Computed values

Calculations on HfZr3Ga4 [Cm] with SG4 yield an energy of formation of -0.68 eV/atom.

Calculations on monoclinic YCuSnSe2S [Cc] with BEEF-vdW yield an energy of formation of -1.03 eV/atom.

Calculations on Ta3NbAs4O4 [P1] with BEEF-vdW yield an energy of formation of -1.23 eV/atom.

With rVV10, we obtain for ZrSn2Te6 [P-31m] an energy of formation of -0.29 eV/atom.

Calculations on hexagonal WTiS2Se2 [P-6m2] with RPA@r2SCAN yield an energy of formation of -0.97 eV/atom.

Calculations on tetragonal GaAl2PAs2 [I-4m2] with GGA-PBEsol yield an energy of formation of -0.43 eV/atom.

With MACE-MPA-0 (machine-learned potential), we obtain for MgHg3Se3Te [P3m1] an energy of formation of -0.45 eV/atom.

Calculations on tetragonal Cs2ZnH4 [I4/mmm] with OFR2 yield an energy of formation of -0.17 eV/atom.

With SevenNet-l3i5 (machine-learned potential), we obtain for AgHg2ScSe4 [I-42m] an energy of formation of -0.58 eV/atom.

Calculations on tetragonal ordered Mg0.5Cd0.5PbP2 [I-4] with DFT-LDA yield an energy of formation of 0.00 eV/atom.

With RPA@r2SCAN, we obtain for rhombohedral CsScS2 [R-3m] an energy of formation of -2.06 eV/atom.

Calculations on hexagonal Nb4N2SnS [P-6m2] with GGA-PBEsol yield an energy of formation of -0.90 eV/atom.

With GGA-PBEsol, we obtain for GePb4C4Sn [I-4] an energy of formation of 1.17 eV/atom.

With PET-OMAD-S (machine-learned potential), we obtain for orthorhombic ordered Hf0.25Zr0.75Au2 [Immm] an energy of formation of -0.63 eV/atom.

With HSE06 hybrid DFT, we obtain for trigonal V2PdAsS4 [P-3m1] (remark: doubtful: it includes the strain energy of another functional's geometry) an energy of formation of -0.74 eV/atom.

With GGA-PBEsol, we obtain for trigonal ordered Ba0.5Ca0.5AuAg [P-3m1] an energy of formation of -0.50 eV/atom.

With DFT-LDA, we obtain for Y2Tl2SSe3 [P3m1] an energy of formation of -1.42 eV/atom.

Calculations on InGa3N3As [P3m1] with PET-OMAD-S (machine-learned potential) yield an energy of formation of -0.17 eV/atom.

Calculations on tetragonal VPtAl2 [P4/mmm] with r2SCAN meta-GGA yield an energy of formation of -0.68 eV/atom.

With HSE06 hybrid DFT, we obtain for Sr2IrRuFe2Si4 [C222] (remark: doubtful) an energy of formation of -0.49 eV/atom.

Calculations on tetragonal BaZn4GeSi2 [P4/mmm] with optB88-vdW yield an energy of formation of -0.18 eV/atom.

Calculations on trigonal Sn6SiC [P3m1] with PET-OMAD-S (machine-learned potential) yield an energy of formation of 0.46 eV/atom.

Calculations on cubic Co7Cu [Fm-3m] with GGA-PBEsol yield an energy of formation of 0.08 eV/atom.

Calculations on orthorhombic Ti4SiCN2 [Pmm2] with PET-OMat-S (machine-learned potential) yield an energy of formation of -0.81 eV/atom.

Calculations on orthorhombic ordered GaAs0.4Sb0.6 [Imm2] with GGA-PBEsol yield an energy of formation of -0.18 eV/atom.

With DFT-LDA, we obtain for Ga3Al2P2Sb3 [R3m] (remark: doubtful: it includes the strain energy of another functional's geometry) an energy of formation of -0.23 eV/atom.

Calculations on rhombohedral Rh4SiP [R-3m] with optB88-vdW yield an energy of formation of -0.65 eV/atom.

With HSE06 hybrid DFT, we obtain for tetragonal K2ScF5 [P4/mmm] an energy of formation of -3.53 eV/atom.

Calculations on BaLaPd2Ga2 [P-3m1] with GGA-PBEsol yield an energy of formation of -0.69 eV/atom.

With r2SCAN meta-GGA, we obtain for orthorhombic ordered Cs2AuP0.5Sb0.5 [Amm2] an energy of formation of -0.61 eV/atom.

Calculations on trigonal Pd9InSn2 [P-3m1] with HSE06 hybrid DFT yield an energy of formation of -0.66 eV/atom.

With SCAN, we obtain for hexagonal CaPtCu4 [P-6m2] an energy of formation of -0.36 eV/atom.